r2SCAN+rVV10 gives tetragonal AlPSe₄ [#112] a distance to the next valence band of 0.63 eV.
r2SCAN+rVV10 predicts that rhombohedral SrTeCl₆ [#148] has a mean Bader charge (Sr) of 1.65 e, a mean Bader charge (Te) of 1.88 e and a mean Bader charge (Cl) of -0.59 e.
r2SCAN predicts that CaRu2GeN [Cmcm] (remark: metallic, and in good metals electrons carry most of the heat) has a bulk over shear modulus of 2.55, a longitudinal sound speed of 5.84 km/s, a transverse sound speed of 2.96 km/s, a mean sound speed of 3.32 km/s, a Debye temperature of 397 K and a minimum lattice thermal conductivity of 1.1 W/(m K).
r2SCAN+U+rVV10 gives orthorhombic NaTl₂MnCl₅ [#36] a band centre from the valence band top (filled shells, Cl 3p) of -2.19 eV.